Calculated properties

Formula & Symmetry & System & Functional & Result & experiment \\
\hline
CdGe₂O₅ & P1̄ & - & r²SCAN & atomic volume 11.3 Å3/atom & - \\
Ca2TaIr4Si3 & P-4m2 & - & HSE & atomic volume 17.4 Å3/atom & - \\
Hf₈Zn & I4/mmm & pressure: 2 GPa & r²SCAN & a 9.368 Å; c lattice constant 4.287 Å; density ρ 13.18 g/cc; average nearest-neighbor distance 3.072 Å; shortest bond length from Zn to its first coordination sphere 3.068 Å; distance from Zn to its farthest first-shell neighbor 3.120 Å & - \\
BiH₃ & Ama2 & - & rev-vdW-DF2 & arithmetic mean of the Voigt and Reuss shear moduli 3.08 GPa; Hill Young's modulus E_H 7.87 GPa; polycrystalline Poisson's ratio ν (Hill average) 0.278 & - \\
TiPdSi₂ & P4/mmm & biaxially strained by +2% in the (001) plane & WC & electronic DOS in a window of about ±0.2 eV centered on the Fermi energy 0.487 states/eV per atom & - \\
Sc6O & P-31m & - & r²SCAN & a 5.712 Å; c lattice constant 5.227 Å; density ρ 3.213 g/cc; average nearest-neighbor distance 2.249 Å; shortest bond length from O to its first coordination sphere 2.249 Å; distance from O to its farthest first-shell neighbor 2.249 Å & - \\
Mg₆TiSe₈ & Fm3̄m & - & GGA-PBEsol & atomic volume 21.2 Å3/atom & - \\
Eu₂Co₃RuSi₄ & C222 & uniaxial strain ε = +1% along [010] & GGA-PBEsol & distance from Ru to its farthest first-shell neighbor 2.324 Å; mean transverse strain ε_trans -0.230 % & - \\
MgIrLi₂ & P4/mmm & - & GGA-PBEsol & ΔH_f 0.00 eV atom⁻¹ & - \\
CrVMoN3 & P3m1 & - & r²SCAN & electronic DOS in a window of about ±0.2 eV centered on the Fermi energy 0.724 states/eV per atom; spin polarisation in the vicinity of the Fermi level 28.57 %; highest spin moment of any atom 2.228 μB & - \\
YPd2Al3 & P6/mmm & - & HSE & lowest q = 0 optical phonon frequency ν_opt (minus sign if imaginary) 126.1 cm^-1 & - \\
LiHf2Cl6 & P-31m & - & BLYP & atomic volume 23.1 Å3/atom & - \\
MgAl₁₀O₁₆ & R3m & uniaxial strain ε = +0.8% along [11̄00] & r²SCAN & strain energy 0.551 meV atom⁻¹; σ (uniaxial, tension positive) 2.662 GPa & - \\
AuPt5 & C2/m & at 16 GPa & GGA-PBEsol & θ_D from elastic constants 259.1 K & - \\
rock salt GaAs & - & keeping the GaP lattice & PET-MAD-S 1.6 (machine-learned potential) & bulk modulus B_0 147 GPa & unstrained GaAs (cubic, F-43m): bulk modulus = 75 GPa \\
Nb₂Co₈NiAl & P3m1 & - & SevenNet-0 (machine-learned potential) & arithmetic mean of the Voigt and Reuss shear moduli 25.44 GPa; Hill Young's modulus E_H 72.84 GPa; elastic modulus C11 246.3 GPa; elastic modulus C12 145.4 GPa; elastic modulus C13 136.8 GPa; elastic modulus C33 264.2 GPa & - \\